DFT results

When monoclinic Nb3Ti in P2/m is calculated with anisotropic Eliashberg theory in r2SCAN, the anisotropic Eliashberg T_c (r2SCAN, with any spin-orbit correction) is 15.6 K.
We ran phonons at Γ and the response to a field (r2SCAN) on orthorhombic ordered HgAs1.5P0.5 in P212121 (temperature: 600, bands: hse06, carriers: holes, doping: 19) and found that its ε_static as supplied to AMSET is 21.3 and its effective polar optical phonon energy is 9 meV.
We ran r2SCAN+rVV10 on hexagonal ZrScN2 in P63/mmc and found that its reflectance contrast between polarisations at 633 nm is 7 points.
When tetragonal W4Ta5B2 in P4/mbm is calculated with r²SCAN, the ρ is 16.86 g/cm^3, the formation energy ΔE_cp relative to the most competing phases is 178 meV/atom, the cohesive energy E_c is 7.86 eV per atom and the density of states at the Fermi level is 0.41 per eV per atom.
When orthorhombic GaLaN2 in Pna21 is calculated with r²SCAN, the shear modulus is 34 GPa and the E-modulus is 92 GPa.
We ran r²SCAN on hexagonal CuGdO2 in P63/mmc and found that its magnetic moment per atom is 0.0 μ_B/atom.
When the (31-1) surface plane of monoclinic ordered ZnSnAs0.5P1.5 in C2 is calculated with r²SCAN (remark: may be polar), the surface formation energy is 0.9 J/m2.
We ran r²SCAN on monoclinic TiCrO2N in Cc and found that its compression modulus is 228 GPa.